Simulation summary

Formula	Case	Theory	Binding energy Eb of the rhodium 3d5/2 level with respect to the Fermi energy after calibration to one experimental line [eV]	Rhodium 3d5/2 core-electron binding energy shift (ΔCEBE) from the same level in the substrate [eV]
clean (111) surface of rhodium	surface Rh atom (bonded to 9 Rh, and to O of the adsorbate; 0.1 Å above the adsorbate-free surface's top heavy atom; one of 2 alike) beside intact adsorbed HCHO, adsorbate coverage of 1.01 per nm²	PBEsol ΔSCF on r²SCAN+rVV10 geometries	307.00	-0.22